DFT results

formula  space group  case  functional  remark  result
monoclinic BeCd₄Zn₃Te₈  Pm  +1% biaxial strain in the (100) plane  PBE0@PBE  -  computed electronic band gap 2.62 eV
tetragonal ScGa₂AlN₄  P-42m  at 8 GPa  SevenNet-0 (machine-learned potential)  -  volume per atom 11.6 Å3/atom
In5GaSb6  P-4m2  -  PET-MAD-S 1.6+D3(BJ) (machine-learned potential)  without LO-TO splitting  highest phonon wavenumber at q = 0 (without LO–TO splitting) 205 cm⁻¹
hexagonal Li₆CSe  P-6m2  -  PET-OMAD-S (machine-learned potential)  -  volume per atom 13.1 Å3/atom
beta-molybdenum digermanide  I4/mmm  -  PW91  -  lowest ω_opt(Γ) (< 0 if imaginary) 180.2 cm⁻¹
Zn3SeTe2  P-3m1  -  DFT-PBEsol  -  volume per atom 21.2 Å3/atom
orthorhombic Cs₂PbZnBr₆  Pmm2  at 1 GPa  DFT (LDA)  -  volume per atom 32.5 Å3/atom
hexagonal ScHfSi  P6₃/mmc  -  r2SCAN+rVV10  -  average DOS within approximately ±0.2 eV of the Fermi level 0.949 states/eV per atom
rhombohedral AgCu₇O₄  R-3m  -  PET-OMat-S+D3(BJ) (machine-learned potential)  -  volume per atom 13.3 Å3/atom
hexagonal ordered W₀.₅Mo₀.₅S₂  P-6m2  +1.2% biaxial strain in the (0001) plane  GFN1-xTB (tight binding)  doubtful: it relaxed to a cell whose proportions differ from the given one's by over 8%  average electron effective mass 0.81 mₑ
SrZn2Ge2  I4/mmm  at 1.5 GPa  DFT-r2SCAN  -  volume per atom 19.8 Å3/atom
trigonal Pb₅Ge₁₁  P3m1  -  DFT-PBEsol  doubtful: the k-mesh, or the interpolation on it, may be too coarse  average DOS within approximately ±0.4 eV of the Fermi level 0.231 states/eV per atom